Calculated properties

Q: What does HSE06 give for Ge-site B in triclinic Ge7Si25 in P1 (site 1a: 0.87 0.37 0.75)?
A: The transition level above valence band (0/-1) is 0.03 eV and the transition level below conduction band (0/-1) is 1.03 eV.

Q: What does DD-RSH-CAM give for Te-site F in tetragonal AgCuZnSiTe4 in I-4?
A: The transition level above valence band (+1/-1) is 0.92 eV and the transition level below conduction band (+1/-1) is 0.25 eV.